Simulation summary

| Compound | Symmetry | Functional | Result |
|---|---|---|---|
| Sc<sub>6</sub>Ni<sub>13</sub>Ga<sub>4</sub> | Im-3m | r²SCAN | absolute value of the nuclear quadrupole coupling constant of gallium 42.8 MHz; highest-frequency Ga NQR line 21.4 MHz |
| C<sub>3</sub>H<sub>16</sub>Cd<sub>2</sub>N<sub>2</sub>O<sub>14</sub>S<sub>3</sub> | P-1 | r2SCAN+rVV10 | energy above the convex hull 69 meV atom⁻¹; cohesive energy (E<sub>coh</sub>) 4.03 eV per atom; mass per unit volume 2.87 g cm⁻³ |
| NaIrAs | P4/nmm | r²SCAN | ρ × λ (worst axis) 21.1 ×10⁻¹⁶ Ω m² |
| NaFeP<sub>2</sub>O<sub>8</sub> | P-1 | r2SCAN+U | energy above the convex hull 106 meV atom⁻¹; mass per unit volume 3.09 g cm⁻³ |